Computed values

Crystal, Case, Method, Remark, Result
gaseous MgCl(NEtMe)⁻, "doublet, anion of: chloro(ethylmethylamido)magnesium", ωB97X-D3(BJ), -, charge on the Mg atom from Hirshfeld population analysis (HPA) 0.06 e; charge on the Cl atom from Hirshfeld population analysis (HPA) -0.50 e; Hirshfeld charge of the ethylmethylamido group -0.56 e; Mg Hirshfeld spin population 0.86; Cl Hirshfeld spin population 0.05; Hirshfeld fragment spin of the N-ethyl-N-methylamido moiety 0.09
4H-SiC, "pair made of vanadium incorporated on the Si sublattice and Cl incorporated on the C sublattice, in the hh configuration (C on h, Si on h), M = 2 μB (q = 0) and 3 μB (q = -1), metastable structure at q = 0", HSE, the spin is unsure; depends on the cell's size, transition level ε(-1/0) measured from the VBM 2.79 eV; transition level ε(-1/0) measured down from the CBM 0.36 eV